DFT results

| Formula | Functional | Result |
|---|---|---|
| aluminum antimonide (110) contacted by Pt2Ga3 | DFT-r2SCAN | interface energy per unit area 0.38 J/m2 |
| gallium phosphide (110) grown on AlGaAs2(100) [zincblende (110)], fit 3 | r2SCAN+rVV10 | ideal work of adhesion 1.16 J/m2; distance between the closest film and substrate atoms 2.36 Å; potential step due to the interface dipole 0.22 eV |